Calculated properties

Within r2SCAN, Hf2ZrO6 (Pca21) is found to have a formation energy of -3.76 eV per atom.
Within r2SCAN, monoclinic Y₂ScIrS₆ (P2₁/c, #14) is found to have a formation energy of -1.81 eV per atom.